Simulation summary

When the aqueous cleavage of the Al-N bond of Al(NH2)2(NH3)-NHAl(NH2)2(NH3) (a cluster model of AlN) by acid hydrolysis with H3O⁺ (3 further explicit waters, etchant at 1 mol/L, hydrolysis) is calculated with B3LYP-D4/C-PCM (remark: this method missed its lab check; the metal has fewer neighbors than in many solids, so may react far more easily than its film; the metal may hold too few waters; ωB97M-V's barriers on metals are below measured ones; forms with a further bridge, which can be much lower, were left out), the Gibbs energy rise at 25 °C (between the two points that set ωB97M-V's barrier) is 51.9 kJ/mol.
When neutral hydrolysis of the Zr–N bond of ZrF3-NH2 (a model cluster for the oxidized zirconium nitride surface) in water (hydrolytic cleavage in neat water with 3 additional explicit waters) is calculated with B3LYP-D4/C-PCM (remark: this method missed its lab check; the metal has fewer neighbors than in many solids, so may react far more easily than its film; the metal may hold too few waters; ωB97M-V's barriers on metals are below measured ones), the Gibbs energy rise at 25 °C (between the two points that set ωB97M-V's barrier) is 55.8 kJ/mol.
We ran B3LYP-D4/C-PCM on HCl attack on an Al(NH2)2(NH3)-NHAl(NH2)2(NH3) cluster representing AlN with Al–N bond rupture in aqueous medium (explicit solvation by 3 extra waters, 1 molar etchant in preassociated form, direct channel, not via an adduct) (remark: this method missed its lab check; the metal has fewer neighbors than in many solids, so may react far more easily than its film; the metal may hold too few waters; ωB97M-V's barriers on metals are below measured ones; forms with a further bridge, which can be much lower, were left out) and found that its Gibbs energy rise at 25 °C (between the two points that set ωB97M-V's barrier) is 111.5 kJ/mol.
We ran B3LYP-D4/C-PCM on the aqueous reaction in which a water molecule, assisted by HF, cleaves the Si-Cl bond of SiCl2(OH)-Cl (3 additional explicit water molecules, 1 M etchant, associative mechanism) (remark: this method missed its lab check; another of the molecules may react from a side branch more easily) and found that its Gibbs energy rise at 25 °C (between the two points that set ωB97M-V's barrier) is 55.2 kJ/mol.
We ran B3LYP-D4/C-PCM on the aqueous cleavage of the Zn-O bond of Zn(OH)(H2O)2-OIn(OH)2(H2O) (a cluster model of an oxide of In, Ga, Zn or Sn, such as IGZO or ITO) by H2O2 (keeping its O-O bond) (3 additional explicit waters, etchant concentration 1 mol/L, via initial coordination of the entering group to the metal) (remark: this method missed its lab check; the metal has fewer neighbors than in many solids, so may react far more easily than its film; the metal may hold too few waters; ωB97M-V's barriers on metals are below measured ones; forms with a further bridge, which can be much lower, were left out) and found that its Gibbs energy rise at 25 °C (between the two points that set ωB97M-V's barrier) is 30.3 kJ/mol.
We ran B3LYP-D4/C-PCM on the reaction of aqueous HF2⁻ and NH4⁺ with Si(OSiH3)2(SiH3)-H that breaks its Si-H bond (a cluster representing the native oxide on silicon) (3 additional explicit water molecules, 1 M preassociated etchant, associative pathway) (remark: this method missed its lab check) and found that its Gibbs energy rise at 25 °C (between the two points that set ωB97M-V's barrier) is 80.5 kJ/mol.
When the aqueous oxidation of the Ge-H bond of GeH2(SiH3)-H (a cluster model of SiGe) by H2O2 with HCl (3 further explicit waters, etchant at 1 mol/L, its parts already together, one-step oxidation) is calculated with B3LYP-D4/C-PCM (remark: this method missed its lab check; B3LYP-D4 and ωB97M-V disagree, so the saddle may be misplaced; ωB97M-V's barriers for Ge and SiGe are far above those from measured etch rates), the Gibbs energy rise at 25 °C (between the two points that set ωB97M-V's barrier) is 97.7 kJ/mol.
When HF attack on a Hf(OH)3-OHf(OH)3 cluster representing HfO2 with Hf–O bond rupture in aqueous medium (2 additional explicit waters, etchant concentration 1 mol/L, via initial coordination of the entering group to the metal) is calculated with B3LYP-D4/C-PCM (remark: this method missed its lab check; the metal has fewer neighbors than in many solids, so may react far more easily than its film; the metal may hold too few waters; ωB97M-V's barriers on metals are below measured ones; forms with a further bridge, which can be much lower, were left out), the Gibbs energy rise at 25 °C (between the two points that set ωB97M-V's barrier) is 44.2 kJ/mol.
We ran B3LYP-D4/C-PCM on Si–N bond cleavage by H3PO4 together with H3O⁺ in the silicon nitride cluster model Si(NHSiH3)2(NH2)-NHSiH3 in aqueous solution (3 additional explicit water molecules, 1 M preassociated etchant, associative pathway) (remark: this method missed its lab check; ωB97M-V's Si-N barriers are far below those from measured etch rates) and found that its Gibbs energy rise at 25 °C (between the two points that set ωB97M-V's barrier) is 50.9 kJ/mol.
We ran B3LYP-D4/C-PCM on the oxidative attack of CH3C(O)OOH on the Ge–H bond of the SiGe model cluster Ge(GeH3)(SiH3)2-H in aqueous solution (single-step oxidation in 1 M etchant, 3 extra water molecules treated explicitly) (remark: this method missed its lab check; B3LYP-D4 and ωB97M-V disagree, so the saddle may be misplaced; ωB97M-V's barriers for Ge and SiGe are far above those from measured etch rates) and found that its Gibbs energy rise at 25 °C (between the two points that set ωB97M-V's barrier) is 82.5 kJ/mol.
We ran B3LYP-D4/C-PCM on low-k OSG Si-O scission by HF2⁻(aq) with NH4⁺(aq) (cluster model Si(CH3)(OH)2-OSi(OH)3) (3 additional explicit water molecules, 1 M preassociated etchant, associative pathway) (remark: this method missed its lab check) and found that its Gibbs energy rise at 25 °C (between the two points that set ωB97M-V's barrier) is 48.9 kJ/mol.
We ran B3LYP-D4/C-PCM on the acid (H3O⁺) hydrolysis of the Hf–O bond of the Hf silicate cluster model Hf(OH)3–OSi(OH)3 in water (3 additional explicit water molecules, 1 M etchant, hydrolysis) (remark: this method missed its lab check; the metal has fewer neighbors than in many solids, so may react far more easily than its film; the metal may hold too few waters; ωB97M-V's barriers on metals are below measured ones; forms with a further bridge, which can be much lower, were left out) and found that its Gibbs energy rise at 25 °C (between the two points that set ωB97M-V's barrier) is 68.8 kJ/mol.
When HF attack on a Ga(OH)2(H2O)-AsH2 cluster representing GaAs with Ga–As bond rupture in aqueous medium (4 additional explicit waters, etchant concentration 1 mol/L, via initial coordination of the entering group to the metal) is calculated with B3LYP-D4/C-PCM (remark: this method missed its lab check; the metal has fewer neighbors than in many solids, so may react far more easily than its film; the metal may hold too few waters; ωB97M-V's barriers on metals are below measured ones), the Gibbs energy rise at 25 °C (between the two points that set ωB97M-V's barrier) is 71.5 kJ/mol.
When H3PO4-facilitated water attack on cluster-modeled SiO2 (Si(OH)3-OSi(OSiH3)3) with Si-O bond rupture in an aqueous medium (3 additional explicit water molecules, 1 M etchant, associative mechanism) is calculated with B3LYP-D4/C-PCM (remark: this method missed its lab check), the Gibbs energy rise at 25 °C (between the two points that set ωB97M-V's barrier) is 63.3 kJ/mol.
When H3PO4 attack on a Si(OH)3-N(CH3)SiH3 cluster representing SiCN with Si–N bond rupture in aqueous medium (3 additional explicit water molecules, 1 M etchant, associative mechanism) is calculated with B3LYP-D4/C-PCM (remark: this method missed its lab check; ωB97M-V's Si-N barriers are far below those from measured etch rates), the Gibbs energy rise at 25 °C (between the two points that set ωB97M-V's barrier) is 30.0 kJ/mol.
We ran B3LYP-D4/C-PCM on neutral aqueous hydrolysis of Ti(OH)3–OTi(OH)3 (a cluster mimicking TiO2) at the Ti–O bond (no additional explicit H2O molecules, 1 mol/L etchant, hydrolytic route) (remark: this method missed its lab check; the metal has fewer neighbors than in many solids, so may react far more easily than its film; the metal may hold too few waters; ωB97M-V's barriers on metals are below measured ones; forms with a further bridge, which can be much lower, were left out) and found that its Gibbs energy rise at 25 °C (between the two points that set ωB97M-V's barrier) is 49.2 kJ/mol.
When aqueous Si-O scission with F⁻ as the etching species (Si(OH)2F-OSi(OH)3 cluster for SiO2) (4 additional explicit water molecules, 1 M etchant, associative mechanism) is calculated with B3LYP-D4/C-PCM (remark: this method missed its lab check), the Gibbs energy rise at 25 °C (between the two points that set ωB97M-V's barrier) is 56.1 kJ/mol.
We ran B3LYP-D4/C-PCM on hydrated F⁻ cleaving the Si-Si bond of SiH3-SiH3, a cluster model of silicon (+1 explicit H2O, [etchant] = 1 M, associative route) (remark: this method missed its lab check; rough, as its top isn't a saddle; with so few waters the barrier may be far off) and found that its Gibbs energy rise at 25 °C (between the two points that set ωB97M-V's barrier) is 73.7 kJ/mol.
When H3PO4-induced Ge–N bond rupture in the oxidized germanium nitride surface model GeF3-NHGe(OH)3 under aqueous conditions (3 additional explicit water molecules, 1 M etchant, associative mechanism) is calculated with B3LYP-D4/C-PCM (remark: this method missed its lab check), the Gibbs energy rise at 25 °C (between the two points that set ωB97M-V's barrier) is 57.4 kJ/mol.
When HF attack on an In(OH)2(H2O)-AsH2 cluster representing InAs with In–As bond rupture in aqueous medium (6 additional explicit waters, etchant concentration 1 mol/L, via initial coordination of the entering group to the metal) is calculated with B3LYP-D4/C-PCM (remark: this method missed its lab check; the metal has fewer neighbors than in many solids, so may react far more easily than its film; the metal may hold too few waters; ωB97M-V's barriers on metals are below measured ones), the Gibbs energy rise at 25 °C (between the two points that set ωB97M-V's barrier) is 90.1 kJ/mol.
We ran B3LYP-D4/C-PCM on the H3PO4-mediated splitting of the In–O bond in the In(OH)2(H2O)-OSi(OH)3 cluster model of indium silicate in aqueous media (3 additional explicit waters, etchant concentration 1 mol/L, via initial coordination of the entering group to the metal) (remark: this method missed its lab check; the metal has fewer neighbors than in many solids, so may react far more easily than its film; the metal may hold too few waters; ωB97M-V's barriers on metals are below measured ones; forms with a further bridge, which can be much lower, were left out) and found that its Gibbs energy rise at 25 °C (between the two points that set ωB97M-V's barrier) is 50.0 kJ/mol.
We ran B3LYP-D4/C-PCM on HF2⁻-induced Si–Si cleavage of Si(SiH3)F2-SiH3 in water (cluster model for Si) (2 additional explicit water molecules, 1 M etchant, associative mechanism) (remark: this method missed its lab check) and found that its Gibbs energy rise at 25 °C (between the two points that set ωB97M-V's barrier) is 77.6 kJ/mol.
We ran B3LYP-D4/C-PCM on H3O⁺-assisted hydrolysis of SiF3–OSiH3 (a cluster mimicking SiO2) at the Si–O bond in water (no added explicit waters, c(etchant) = 1 mol dm⁻³, via an associative pathway) (remark: this method missed its lab check; with so few waters the barrier may be far off) and found that its Gibbs energy rise at 25 °C (between the two points that set ωB97M-V's barrier) is 113.1 kJ/mol.
We ran B3LYP-D4/C-PCM on the aqueous cleavage of the Si-O bond of Si(OH)2-O in the ring Si(OH)2O(SiH2O)2 (a cluster model of strained SiO2) by HF2⁻ with NH4⁺ (3 additional explicit water molecules, 1 M preassociated etchant, associative pathway) (remark: this method missed its lab check) and found that its Gibbs energy rise at 25 °C (between the two points that set ωB97M-V's barrier) is 49.6 kJ/mol.